{"formula": "SbBr3 on an otherwise clean Cu(111) surface", "case": "coverage 1.14 per nm², reacted: split into Sb (on Cu) and 3 × Br (on Cu), 3 Br-Sb bonds opened", "xc": "rev-vdW-DF2", "remark": "the same calculation in r2SCAN+rVV10 missed its lab check; other products may be lower", "reactive adsorption energy from the gas (negative if exothermic) [eV]": -3.54}
{"formula": "clean amorphous InGaZnO4 with adsorbed HCOOH", "case": "coverage 0.86 per nm², reacted: split into CHO2 (on In and Zn) and H (on O), 1 O-H bond opened", "xc": "rev-vdW-DF2//r2SCAN+rVV10", "remark": "not checked against measurements; one small patch, and a learned potential made the glass; other products may be lower", "reactive adsorption energy from the gas (negative if exothermic) [eV]": -1.98}
{"formula": "SiH4 adsorbed on bare AlN(10-10)", "case": "coverage 1.08 per nm², reacted: split into SiH3 (on N) and H (on Al), 1 Si-H bond opened", "xc": "ωB97M-V//r2SCAN+rVV10", "remark": "not checked against measurements; other products may be lower", "reactive adsorption energy from the gas (negative if exothermic) [eV]": -2.60}
{"formula": "NMe3 adsorbed on amorphous SiO2 with 4.1 OH per nm²", "case": "coverage 0.69 per nm², reacted: C3H10N (with H from the surface, unbound)", "xc": "ωB97M-V//r2SCAN+rVV10", "remark": "the same calculation in r2SCAN+rVV10 missed its lab check; one small patch, and a learned potential made the glass; the surface is metastable, as it has a lower form; other products may be lower", "reactive adsorption energy from the gas (negative if exothermic) [eV]": -1.17}
{"formula": "HCl adsorbed on Ge(100)-(2×1), with one OH and one H on each dimer, and every OH on the same side of the row", "case": "coverage 0.78 per nm², reacted: split into Cl (on Ge) and OH2 (with OH from the surface, unbound), 1 Cl-H bond opened", "xc": "ωB97M-V//r2SCAN+rVV10", "remark": "not checked against measurements; other products may be lower", "reactive adsorption energy from the gas (negative if exothermic) [eV]": -1.26}
{"formula": "benzaldehyde adsorbed on Si(100)-(2×1), with one OH and one H on each dimer, and every OH on the same side of the row", "case": "coverage 0.85 per nm², reacted: its O on 1 Si, 1 of its C on 1 Si, inserted into a surface bond, and in the surface 1 Si-Si bond opened", "xc": "r2SCAN+rVV10", "remark": "not checked against measurements; other products may be lower", "reactive adsorption energy from the gas (negative if exothermic) [eV]": -1.78}
{"formula": "MoO2Cl2 on an otherwise clean Rh(111) surface", "case": "coverage 1.01 per nm², reacted: split into MoO2Cl (on Rh) and Cl (on Rh), 1 Mo-Cl bond opened", "xc": "r2SCAN+rVV10", "remark": "this method missed its lab check; other products may be lower", "reactive adsorption energy from the gas (negative if exothermic) [eV]": -3.25}
{"formula": "SiHCl3/Si0.5Ge0.5(100) adsorption system, clean p(2×2) substrate with buckled dimers", "case": "coverage 0.82 per nm², reacted: split into SiHCl2 (on Ge) and Cl (on Si), 1 Si-Cl bond opened", "xc": "HSE06-D3//r2SCAN+rVV10", "remark": "the same calculation in r2SCAN+rVV10 missed its lab check; one random arrangement of the alloy; other products may be lower", "reactive adsorption energy from the gas (negative if exothermic) [eV]": -2.34}
{"formula": "Mo(C6H6)2 adsorbed on Ru(0001), with a quarter layer of O in hcp hollows (2×2)", "case": "coverage 0.99 per nm², reacted: split into MoC6H6 (on O and Ru) and C6H6 (unbound), 6 Mo-C bonds opened", "xc": "r2SCAN+rVV10", "remark": "not checked against measurements; other products may be lower", "reactive adsorption energy from the gas (negative if exothermic) [eV]": -2.84}
{"formula": "CF2 adsorbed on 4H-SiC(0001), with one H on each top Si atom", "case": "coverage 1.02 per nm², reacted: CHF2 (with H from the surface, on Si)", "xc": "RPBE-D3//r2SCAN+rVV10", "remark": "not checked against measurements; other products may be lower", "reactive adsorption energy from the gas (negative if exothermic) [eV]": -2.21}
{"formula": "SiH2Cl2 on an otherwise clean Al(111) surface", "case": "coverage 0.91 per nm², reacted: split into SiH2Cl (on Al) and Cl (on Al), 1 Si-Cl bond opened", "xc": "r2SCAN+rVV10", "remark": "this method missed its lab check; other products may be lower", "reactive adsorption energy from the gas (negative if exothermic) [eV]": -0.82}
{"formula": "HF adsorbed on bare GaN(10-10)", "case": "coverage 1.01 per nm², reacted: split into F (on Ga) and H (on N), 1 F-H bond opened", "xc": "ωB97M-V//r2SCAN+rVV10", "remark": "not checked against measurements", "reactive adsorption energy from the gas (negative if exothermic) [eV]": -2.80}
{"formula": "SiMe3Cl adsorbed on hydroxylated β-Ga2O3(010), with 5.8 terminal OH and 5.8 bridging OH per nm²", "case": "coverage 0.73 per nm², reacted: split into SiC3H9 (on O) and Cl (on Ga), 1 Si-Cl bond opened", "xc": "r2SCAN+rVV10", "remark": "not checked against measurements; other products may be lower", "reactive adsorption energy from the gas (negative if exothermic) [eV]": -1.75}
{"formula": "SiH3(NiPr2) adsorbed on bare monoclinic HfO2(-111)", "case": "coverage 0.76 per nm², reacted: split into SiC6H16N (on O) and H (on Hf), 1 Si-H bond opened", "xc": "ωB97M-V//r2SCAN+rVV10", "remark": "not checked against measurements; other products may be lower", "reactive adsorption energy from the gas (negative if exothermic) [eV]": -2.08}
{"formula": "acetylacetone (enol) adsorbed on bare α-Al2O3(0001)", "case": "coverage 0.73 per nm², reacted: split into C5H7O2 (on Al) and H (on O), 1 O-H bond opened", "xc": "r2SCAN+rVV10", "remark": "other products may be lower", "reactive adsorption energy from the gas (negative if exothermic) [eV]": -3.13}
{"formula": "F2 on unpassivated NiSi(010) in Pnma notation (short axis = b)", "case": "coverage 0.89 per nm², reacted: split into 2 × F (on Si), 1 F-F bond opened", "xc": "vdW-DF2", "remark": "not checked against measurements; the thin slab distorts; the surface is metastable, as it has a lower form", "reactive adsorption energy from the gas (negative if exothermic) [eV]": -8.62}
{"formula": "GaMe3 adsorbed on bare θ-TaN(0001), ending in Ta", "case": "coverage 1.12 per nm², reacted: split into GaCH3 (on Ta), CH2 (on Ta), H (on Ta) and CH3 (on Ta), 2 Ga-C and 1 C-H bonds opened", "xc": "rev-vdW-DF2", "remark": "the same calculation in r2SCAN+rVV10 missed its lab check; the surface is metastable, as it has a lower form; other products may be lower", "reactive adsorption energy from the gas (negative if exothermic) [eV]": -5.74}
{"formula": "Ru(EtCp)2 adsorbed on bare RuAl(110)", "case": "coverage 1.00 per nm², reacted: split into RuC14H17 (on Al and Ru) and H (on Ru), 2 Ru-C and 1 C-H bonds opened", "xc": "r2SCAN+rVV10", "remark": "this method missed its lab check; other products may be lower", "reactive adsorption energy from the gas (negative if exothermic) [eV]": -2.38}
{"formula": "HexSH adsorbed on bare Co(0001)", "case": "coverage 0.68 per nm², reacted: split into C6H13S (on Co) and H (on Co), 1 S-H bond opened", "xc": "vdW-DF2", "remark": "the same calculation in r2SCAN+rVV10 missed its lab check; other products may be lower", "reactive adsorption energy from the gas (negative if exothermic) [eV]": -1.57}
{"formula": "adsorbed CF on the NH-terminated TiN(111) surface, with NH groups occupying all of the next N positions", "case": "coverage 1.08 per nm², reacted: split into CHN (with NH from the surface, unbound) and F (on Ti), 1 C-F bond opened", "xc": "rev-vdW-DF2", "remark": "not checked against measurements; an idealized termination; other products may be lower", "reactive adsorption energy from the gas (negative if exothermic) [eV]": -4.24}
{"formula": "atomic H adsorbed on GaAs(110), with one OH on each top Ga and one H on each top As", "case": "coverage 0.74 per nm², reacted: OH2 (with OH from the surface, unbound)", "xc": "HSE06-D3//r2SCAN+rVV10", "remark": "not checked against measurements; the surface is metastable, as it has a lower form; other products may be lower", "reactive adsorption energy from the gas (negative if exothermic) [eV]": -1.50}
{"formula": "MoCl5 on hydroxylated wurtzite ZnO (10-10) with 3.0 on-top OH, 3.0 bridging OH and 3.0 co-adsorbed H2O molecules per nm²", "case": "coverage 0.75 per nm², reacted: split into MoOCl4 (with O from the surface, unbound) and Cl (on Zn), 1 Mo-Cl bond opened", "xc": "RPBE-D3//r2SCAN+rVV10", "remark": "not checked against measurements; other products may be lower", "reactive adsorption energy from the gas (negative if exothermic) [eV]": -3.11}
{"formula": "SiH2(NHtBu)2 adsorbed on bare anatase TiO2(101)", "case": "coverage 0.52 per nm², reacted: its Si on 1 O, rearranged, and in the adsorbate 1 Si-H bond opened and 1 N-H bond formed", "xc": "r2SCAN+rVV10", "remark": "not checked against measurements; electrons probably enter the slab's conduction band, so it's sensitive to the cell and method; other products may be lower", "reactive adsorption energy from the gas (negative if exothermic) [eV]": -1.91}
{"formula": "CF on clean C54-TiSi2(001)", "case": "coverage 0.64 per nm², reacted: split into C (on Si and Ti) and F (on Ti), 1 C-F bond opened", "xc": "optB88-vdW", "remark": "not checked against measurements; the thin slab distorts; the surface is metastable, as it has a lower form; other products may be lower", "reactive adsorption energy from the gas (negative if exothermic) [eV]": -7.55}